Calculated properties

amorphous HfO2 with 6.7 OH/nm², reaction O-H* + ZnEt2 → O-ZnEt* + C2H6 (ZnEt2 = diethylzinc) at a full inhibitor layer of aniline (bound by aniline + OH* → C6H6N* + H2O; 4.2 per nm²), 1.19 nm² supercell by ωB97M-V//r²SCAN+rVV10 (remark: not checked against measurements; one patch of a glass that a learned potential made) → apparent activation energy relative to the separated reactants 0.78 eV, activation energy from the adsorbed state 1.46 eV, change in transition-state energy on inhibition, inhibited minus uninhibited, most favourable site on each surface 1.05 eV, reaction energy from the separated reactants to the adsorbed products -1.29 eV, ΔE_rxn (separated reactants → separated products) -1.22 eV
Si0.5Ge0.5(100), with OH on each dimer's Si and H on its Ge, on alternate sides of the row, MoO2Cl2 adsorbed, 1.22 nm² cell by optB88-vdW//r²SCAN+rVV10 (remark: not checked against measurements; a lower, reacted state exists; one random arrangement of the alloy) → energy of molecular adsorption, with negative values meaning bound -0.92 eV
amorphous WO3 with 4.1 OH/nm² (model of the native oxide on W), H2O adsorbed on a full inhibitor layer of butylphosphonic acid (bound by BuPO3H2 + OH* → PC4H10O3* + H2O; 1.4 per nm²), 1.46 nm² supercell by transition-state theory on ωB97M-V//r²SCAN+rVV10 (remark: r2SCAN+rVV10 missed its lab check on layers' densities and losses; one patch of a glass that a learned potential made) → Arrhenius parameter E_a of molecular desorption at 250 °C 0.47 eV, lg(k_des/s⁻¹), molecular desorption, T = 150 °C 10.8, lg(k_des/s⁻¹), molecular desorption, T = 250 °C 11.9, lg(k_des/s⁻¹), molecular desorption, T = 350 °C 12.6, lg(k_des/s⁻¹), molecular desorption, T = 450 °C 13.1
La2O3(0001) (hexagonal, hydroxylated, 10.0 OH/nm²), reaction O-H* + MoO2Cl2 → O-MoOCl2(OH)*, 1.20 nm² supercell by ωB97M-V//r²SCAN+rVV10 (remark: r2SCAN+rVV10 missed its lab check on barriers; a higher saddle may lie on the way; includes a surface proton's move; other bonds change too; the saddle may be that of another motion; the slab has a lower form; the surface has many forms, and lower ones may exist) → activation energy from the adsorbed state 0.90 eV
(0001)-oriented Ru with a (2×2) superstructure of hcp-bound O (one O per four surface Ru atoms), tetrakis(tert-butoxo)hafnium adsorbed, 1.76 nm² supercell by optB88-vdW//r²SCAN+rVV10 (remark: not checked against measurements; includes a rearrangement of the surface) → energy of molecular adsorption, with negative values meaning bound -1.85 eV
amorphous SiO2 slab terminated by 4.1 F per nm², reaction Ru(PhEt)(Et-chd) → Ru(PhEt)* + Et-chd (Ru(PhEt)(Et-chd) = (1-ethyl-1,4-cyclohexadiene)(ethylbenzene)ruthenium), at a gas pressure of 10 Pa, in a 1.45 nm² simulation cell by transition-state theory on HSE06-D3(BJ)//r²SCAN+rVV10 (remark: r2SCAN+rVV10 missed its lab check on sticking probabilities; a higher saddle may lie on the way; a lower path may exist; a structure isn't fully relaxed; an unconfirmed saddle; an upper limit; one patch of a glass that a learned potential made; the slab has a lower form) → log10 of the reactive sticking probability at 250 °C -24.3
bare W(110), reaction HfCl4 → HfCl3* + Cl* at a full inhibitor layer of octylphosphonic acid (bound by OctPO3H2 → PC8H18O3* + ½ H2; 5.4 per nm²), less one molecule per cell,, 1.48 nm² cell, gas at 10 Pa by transition-state theory on optB88-vdW//r²SCAN+rVV10 (remark: not checked against measurements; a structure isn't fully relaxed; an upper limit; from a constrained structure, not a true saddle; the final products' energy is unknown; the reference layer relaxed to a lower form; the top may be a constrained point on the way into the layer; the true top may be higher; with estimated vibrations) → log10 of the net turnover frequency in s⁻¹ at 150 °C, neglecting competing reactions -20.4, log10 of the net turnover frequency in s⁻¹ at 250 °C, neglecting competing reactions -16.7, log10 of the net turnover frequency in s⁻¹ at 350 °C, neglecting competing reactions -14.1
NH2/H-terminated Si(100)-(2×1) (one of each per dimer, all NH2 on the same side of the dimer row), tetrakis(ethylmethylamido)hafnium adsorbed, at a gas pressure of 10 Pa, in a 1.18 nm² simulation cell by transition-state theory on rev-vdW-DF2//r²SCAN+rVV10 (remark: not checked against measurements; crowded by its periodic images) → log10 of the fractional coverage of physisorbed or chemisorbed intact molecules in equilibrium with the gas at 250 °C, not counting reactions -9.9